First-principles data

crystal & space group & theory & V/N [Å³/atom] \\
\hline
FePS & P21/c & HSE06 hybrid DFT & 12.7 \\
trigonal HgB2C8N8 & P-3m1 & rVV10 & 16.6 \\